Computed values

DD-RSH-CAM run on orthorhombic SrYAuSe₃ [Pnma, No. 62], selenium vacancy defect, site 4c at 0.24 0.25 0.34 (remark: further charges may be stable) finished: (2+/0) CTL above the VBM = 0.17 eV, (2+/0) CTL below the CBM = 2.09 eV, (0/2−) CTL above the VBM = 2.15 eV, (0/2−) CTL below the CBM = 0.10 eV
DD-RSH-CAM run on cubic Ag₃NbS₄ [P-43m, No. 215], antisite niobium on the silver sublattice finished: (+/0) CTL above the VBM = 1.25 eV, (+/0) CTL below the CBM = 2.15 eV, (0/−) CTL above the VBM = 2.85 eV, (0/−) CTL below the CBM = 0.55 eV
PBE0 run on alpha-Al2O3 [R-3c], La on Al's site next to Si on Al's site finished: (3+/2+) CTL above the VBM = 0.46 eV, (2+/+) CTL above the VBM = 0.85 eV, (+/−) CTL above the VBM = 7.29 eV
r2SCAN with HSE06 band edges run on monoclinic Al₇BN₈ [Cm, No. 8], carbon incorporated on the nitrogen sublattice, site 2a at 0.42 0 0.67 (remark: further charges may be stable) finished: (3+/2+) CTL above the VBM = 0.70 eV, (3+/2+) CTL below the CBM = 4.39 eV, (2+/0) CTL above the VBM = 1.26 eV, (2+/0) CTL below the CBM = 3.83 eV, (0/−) CTL above the VBM = 2.05 eV, (0/−) CTL below the CBM = 3.03 eV
HSE run on ZrCuSiAs-type LaZnAsO, antisite arsenic on the oxygen sublattice finished: (+/−) CTL above the VBM = 0.62 eV, (+/−) CTL below the CBM = 0.69 eV
HSE run on wurtzite-derived zinc silicon nitride, carbon incorporated on the nitrogen sublattice, site 4a at 0.11 0.15 0.41 finished: (+/0) CTL above the VBM = 0.63 eV, (+/0) CTL below the CBM = 4.20 eV, (0/−) CTL above the VBM = 1.69 eV, (0/−) CTL below the CBM = 3.15 eV
DD-RSH-CAM run on cubic NbRhGe [F-43m, No. 216], phosphorus incorporated on the germanium sublattice (remark: further charges may be stable) finished: (+/0) CTL above the VBM = 1.06 eV, (+/0) CTL below the CBM = 0.00 eV
HSE run on monoclinic InAl₃N₄ [Cm, No. 8], antisite nitrogen on the aluminum sublattice, site 2a at 0.5 0 0.5 (remark: further charges may be stable) finished: (2+/+) CTL above the VBM = 0.56 eV, (2+/+) CTL below the CBM = 2.95 eV, (+/0) CTL above the VBM = 1.69 eV, (+/0) CTL below the CBM = 1.81 eV, (0/−) CTL above the VBM = 2.22 eV, (0/−) CTL below the CBM = 1.28 eV